DFT results

At the DFT (r2SCAN) level, HfNbFe [Imma, orthorhombic] shows a density of states within about 0.2 eV of the Fermi level of 0.771 states/eV per atom. At the optB86b-vdW+U+SOC level, Lu₂B [R3̄m, rhombohedral] (lattice fixed to that of Gd₂B) shows a density of states within about 0.2 eV of the Fermi level of 1.439 states/eV per atom. At the hybrid DFT (HSE06) level, LuAlSi [Cmcm, orthorhombic] shows a density of states within about 0.2 eV of the Fermi level of 0.255 states/eV per atom. According to N12-SX, ordered ScSi₀.₅Ge₀.₅ [Amm2, orthorhombic] has a density of states within about 0.2 eV of the Fermi level of 0.367 states/eV per atom and a mean Fermi velocity of 6.211 10⁵ m/s. At the DFT (LDA) level, HfTaNb₂C₄ [Cmmm, orthorhombic] shows a density of states within about 0.2 eV of the Fermi level of 0.339 states/eV per atom. According to rVV10, beta-MoGe₂ [I4/mmm, tetragonal] ([001], [100] shear strain component = +4.5%) has a density of states within about 0.2 eV of the Fermi level of 0.307 states/eV per atom, a mean Fermi velocity of 3.819 10⁵ m/s, an energy relative to the unstrained cell of 12.60 meV/atom and a shear stress of 5.684 GPa. At the hybrid DFT (HSE06) level, Ru₂Al₂Ge [P3̄m1, trigonal] shows a density of states within about 0.2 eV of the Fermi level of 0.406 states/eV per atom, a shear modulus (Hill average) of 71.93 GPa, a Young's modulus (Hill average) of 190.6 GPa, an elastic constant C11 of 289.3 GPa, an elastic constant C12 of 156.2 GPa and an elastic constant C13 of 104.3 GPa. According to DFT (PBEsol), MoCuAl₄ [R3̄m, rhombohedral] has a density of states within about 0.2 eV of the Fermi level of 0.480 states/eV per atom, a shear modulus (Hill average) of 28.24 GPa, a Young's modulus (Hill average) of 78.00 GPa, an elastic constant C11 of 122.4 GPa, an elastic constant C12 of 92.79 GPa and an elastic constant C13 of 100.1 GPa. At the DFT (PBEsol) level, CuAgSn8 [C222] shows a density of states within about 0.2 eV of the Fermi level of 0.471 states/eV per atom. According to DFT (PBEsol), Zr₂Bi [I4/mmm, tetragonal] (lattice fixed to that of Ti₂Bi) has a density of states within about 0.2 eV of the Fermi level of 0.761 states/eV per atom. At the r²SCAN+SOC level, Pt2CuAl [P4/mmm] shows a density of states within about 0.2 eV of the Fermi level of 0.194 states/eV per atom. At the WC level, YZn₂Al₂ [I4/mmm, tetragonal] shows a density of states within about 0.2 eV of the Fermi level of 0.265 states/eV per atom.